Computed values

r²SCAN run on ZnSiCl₆ (R3̄) finished: mean atomic volume = 20.5 A^3/atom